Simulation summary

Task: estimate the GGA-PBEsol result for randomly distributed C interstitials in Ir (Fm-3m) (defect-to-lattice-site ratio 2.9:100).
Answer: mass per unit volume 22.3 g/cm3 and (V − V_perfect)/V_perfect at equal number of lattice sites (uncertainty ≥ 0.5 pp) 1.7 %

Task: estimate the r2SCAN+rVV10 result for wurtzite GaN with Mg on 8.33% of the cation sites and Zr on 8.33% of the cation sites ((0001) film at +2% biaxial strain, one quasi-random Ga40Mg4Zr4N48 cell).
Answer: mass per unit volume 5.629 g/cm3, effective polar-mode frequency perpendicular to the c-axis 514 cm-1 and effective polar optical phonon frequency parallel to the c axis 457 cm-1

Task: estimate the r2SCAN+rVV10 result for Pca2₁ Hf0.5Zr0.5O2 with 6.25% Ca on cation sites, compensated by vacancies on 3.12% of O sites ((001) film, equibiaxial strain 0%, one SQS realization, cell contents Hf15Zr15Ca2O62).
Answer: mass per unit volume 7.848 g/cm3 and effective polar phonon frequency 301 cm-1

Task: estimate the r2SCAN+rVV10 result for tantalum and nitrogen co-doped monoclinic HfO2 (P21/c) with cation-site and anion-site dopant fractions of 3.12% and 1.56% respectively (zero stress, one Hf31TaO63N special quasirandom structure (SQS)).
Answer: mass per unit volume 10.220 g/cm3 and effective polar phonon frequency 347 cm-1

Q: What does r2SCAN+rVV10 give for wurtzite GaN with Gd on 16.7% of the cation sites ((0001) film at -1% biaxial strain, one quasi-random Ga40Gd8N48 cell)?
A: The mass per unit volume is 6.695 g/cm3, the effective polar-mode frequency perpendicular to the c-axis is 519 cm-1 and the effective polar optical phonon frequency parallel to the c axis is 474 cm-1.

Task: estimate the r2SCAN+rVV10 result for polar orthorhombic (Pca21) HfO2 with Ti on 6.25% of the cation sites ((111) film at -3% biaxial strain, one quasi-random Hf30Ti2O64 cell).
Answer: mass per unit volume 10.620 g/cm3 and effective polar phonon frequency 325 cm-1

Q: What does rev-vdW-DF2 give for solid V(NMe2)4 (P-1 phase, molecular solid, 4 formula units in each primitive cell)?
A: The volumetric mass density is 1.181 g/cm3 and the lowest Γ-point optical phonon wavenumber is 25 cm-1.

Task: estimate the r2SCAN+rVV10 result for gallium and vanadium co-doped tetragonal-phase ZrO2 (P42/nmc), at 6.25% and 6.25% of cation sites, respectively (zero stress, one Zr28Ga2V2O64 special quasirandom structure (SQS)) (remark: the tetragonal cell is distorted, and is tetragonal only on average).
Answer: mass per unit volume 5.890 g/cm3 and effective polar phonon frequency 259 cm-1

Task: estimate the r2SCAN+rVV10 result for Pca2₁ ZrO2 with 6.25% Sr on cation sites, compensated by vacancies on 3.12% of O sites ((111) film, equibiaxial strain 0%, one SQS realization, cell contents Zr30Sr2O62).
Answer: mass per unit volume 5.886 g/cm3 and effective polar phonon frequency 293 cm-1

Task: estimate the r2SCAN+rVV10 result for monoclinic (P21/c) Hf0.5Zr0.5O2 (clamped to the polar phase's (011) plane at 0% biaxial strain, in its own lowest orientation, one quasi-random Hf16Zr16O64 cell).
Answer: mass per unit volume 7.689 g/cm3 and effective polar phonon frequency 294 cm-1

Task: estimate the GGA-PBEsol result for randomly placed interstitial N atoms in W (Im-3m) (12.0 per 100 lattice sites).
Answer: mass per unit volume 18.8 g/cm3 and (V − V_perfect)/V_perfect at equal number of lattice sites (uncertainty ≥ 0.5 pp) 5.5 %

Task: estimate the r2SCAN+rVV10 result for Ge-doped polar orthorhombic ZrO2 (Pca2₁) with Ge on 6.25% of cation sites ((001) film, equibiaxial strain -1%, one SQS realization, cell contents Zr30Ge2O64).
Answer: mass per unit volume 6.074 g/cm3 and effective polar phonon frequency 302 cm-1

Q: What does rev-vdW-DF2 give for solid Al2(C2H7N2)2(Me)4 (C2H7N2 has SMILES CN(C)[NH-]) (molecular lattice, sp. gr. P-1, primitive-cell Z = 1, hypothetical packing borrowed from the Ga congener)?
A: The volumetric mass density is 1.066 g/cm3 and the lowest Γ-point optical phonon wavenumber is 50 cm-1.

Task: estimate the GGA-PBEsol result for Cu randomly substituted for Al in IrAl (Pm-3m) (c = 6.1/100 per lattice site, or 12% relative to Al sites only).
Answer: mass per unit volume 14.0 g/cm3 and (V − V_perfect)/V_perfect at equal number of lattice sites (uncertainty ≥ 0.5 pp) -0.7 %

Q: What does r2SCAN+rVV10 give for wurtzite AlN with Fe on 16.7% of the cation sites (stress-free, one quasi-random Al40Fe8N48 cell) (remark: an electronic state is unsure)?
A: The mass per unit volume is 3.589 g/cm3, the effective polar-mode frequency perpendicular to the c-axis is 649 cm-1 and the effective polar optical phonon frequency parallel to the c axis is 593 cm-1.

Q: What does r2SCAN+rVV10 give for Al,Ce-codoped t-Hf0.5Zr0.5O2 (P42/nmc) with 6.25% Al and 3.12% Ce on the cation sublattice and 1.56% of O sites vacant for charge compensation (zero stress, one Zr15Hf14Al2CeO63 special quasirandom structure (SQS)) (remark: the tetragonal cell is distorted, and is tetragonal only on average)?
A: The mass per unit volume is 7.855 g/cm3.

Q: What does r2SCAN+rVV10 give for Mg-doped m-Hf0.5Zr0.5O2 (P21/c), 3.12 cat% Mg, with 1.56% compensating O vacancies (in-plane lattice fixed to the polar phase's (001) plane at -2% biaxial strain, most stable orientation of this phase, one Zr16Hf15MgO63 special quasirandom structure)?
A: The mass per unit volume is 7.984 g/cm3 and the effective polar phonon frequency is 366 cm-1.

Task: estimate the r2SCAN+rVV10 result for tetragonal (P42/nmc) ZrO2:Lu with Lu at a cation-site fraction of 18.8% and compensating V_O at an O-site fraction of 4.69% (zero stress, one Zr26Lu6O61 special quasirandom structure (SQS)) (remark: nearer to cubic than to tetragonal).
Answer: mass per unit volume 6.776 g/cm3 and effective polar phonon frequency 237 cm-1

Q: What does r2SCAN+rVV10 give for AlN (wurtzite), Hf content 18.8% of cation sites, compensating cation vacancies 6.25% of cation sites (zero stress, one Al36Hf9N48 special quasirandom structure (SQS))?
A: The mass per unit volume is 5.072 g/cm3, the effective polar-mode frequency perpendicular to the c-axis is 621 cm-1 and the effective polar optical phonon frequency parallel to the c axis is 420 cm-1.

Q: What does r2SCAN+rVV10 give for wurtzite-structure GaN containing 4.17 at.% calcium and 2.08 at.% niobium relative to total cations (zero stress, one Ga45Ca2NbN48 special quasirandom structure (SQS))?
A: The mass per unit volume is 5.945 g/cm3, the effective polar-mode frequency perpendicular to the c-axis is 540 cm-1 and the effective polar optical phonon frequency parallel to the c axis is 513 cm-1.

Q: What does r2SCAN+rVV10 give for Ti-doped polar orthorhombic Hf0.5Zr0.5O2 (Pca2₁) with Ti on 6.25% of cation sites ((001) film, equibiaxial strain -2%, one SQS realization, cell contents Hf15Zr15Ti2O64)?
A: The mass per unit volume is 8.297 g/cm3 and the effective polar phonon frequency is 321 cm-1.

Q: What does r2SCAN+rVV10 give for wz-Al0.67Sc0.33N with a cation-site La concentration of 16.7% ((0001) film, equibiaxial strain -3%, one SQS realization, cell contents Al24Sc16La8N48)?
A: The mass per unit volume is 4.286 g/cm3, the effective polar-mode frequency perpendicular to the c-axis is 463 cm-1 and the effective polar optical phonon frequency parallel to the c axis is 425 cm-1.

Q: What does GGA-PBEsol give for Cu randomly substituted for Al in CuAl2 (I4/mcm) (c = 6.2/100 per lattice site, or 9% relative to Al sites only)?
A: The mass per unit volume is 4.85 g/cm3 and the (V − V_perfect)/V_perfect at equal number of lattice sites (uncertainty ≥ 0.5 pp) is -2.1 %.

Task: estimate the r2SCAN+rVV10 result for Pca2₁ HfO2 with 6.25% Gd on cation sites, compensated by vacancies on 1.56% of O sites ((001) film, equibiaxial strain -3%, one SQS realization, cell contents Hf30Gd2O63).
Answer: mass per unit volume 10.747 g/cm3 and effective polar phonon frequency 325 cm-1

Q: What does r2SCAN+rVV10 give for tetragonal (P42/nmc) ZrO2 with Ba on 3.12% of the cation sites and compensating vacancies on 1.56% of the O sites (clamped to the polar phase's (001) plane at -1% biaxial strain, in its own lowest orientation, one quasi-random Zr31BaO63 cell)?
A: The mass per unit volume is 6.121 g/cm3 and the effective polar phonon frequency is 210 cm-1.

Task: estimate the GGA-PBEsol result for Zr lattice sites left vacant at random in Al3Zr (I4/mmm) (D0₂₃-type, 5.8 in every 100 lattice sites, corresponding to 23% of the zirconium sites).
Answer: mass per unit volume 3.76 g/cm3 and (V − V_perfect)/V_perfect at equal number of lattice sites (uncertainty ≥ 0.5 pp) -2.1 %

Q: What does r2SCAN+rVV10 give for Ga,Sc-codoped t-ZrO2 (P42/nmc) with 6.25% Ga and 6.25% Sc on the cation sublattice and 3.12% of O sites vacant for charge compensation (zero stress, one Zr28Ga2Sc2O62 special quasirandom structure (SQS))?
A: The mass per unit volume is 5.939 g/cm3 and the effective polar phonon frequency is 267 cm-1.

Q: What does r2SCAN+rVV10 give for wz-AlN with a cation-site Sc concentration of 27.1% ((0001) film, equibiaxial strain 0%, one SQS realization, cell contents Al35Sc13N48)?
A: The mass per unit volume is 3.369 g/cm3, the effective polar-mode frequency perpendicular to the c-axis is 624 cm-1 and the effective polar optical phonon frequency parallel to the c axis is 516 cm-1.

Task: estimate the rev-vdW-DF2 result for solid In2(tmeda)(Me)6 (molecular solid, P21/c, 2 f.u. per primitive cell, assumed isostructural with the gallium analogue) (remark: the real compound may be bridged, and far less volatile).
Answer: volumetric mass density 1.599 g/cm3, length of the crystallographic unique axis 7.361 Å and lowest Γ-point optical phonon wavenumber 19 cm-1

Q: What does rev-vdW-DF2 give for solid Ga2(tmeda)(Me)6 (P21/c phase, molecular solid, 2 formula units in each primitive cell)?
A: The volumetric mass density is 1.317 g/cm3, the length of the crystallographic unique axis is 7.346 Å and the lowest Γ-point optical phonon wavenumber is 23 cm-1.

Task: estimate the rev-vdW-DF2 result for solid Zn2(C6H10NS2)4 (C6H10NS2 has SMILES S=C([S-])N1CCCCC1) (molecular crystal, space group P-1, 1 formula unit per primitive cell).
Answer: volumetric mass density 1.637 g/cm3

Q: What does r2SCAN+rVV10 give for wurtzite-structure AlN containing 4.17 at.% strontium and 4.17 at.% titanium relative to total cations (zero stress, one Al44Sr2Ti2N48 special quasirandom structure (SQS))?
A: The mass per unit volume is 3.423 g/cm3, the effective polar-mode frequency perpendicular to the c-axis is 641 cm-1 and the effective polar optical phonon frequency parallel to the c axis is 553 cm-1.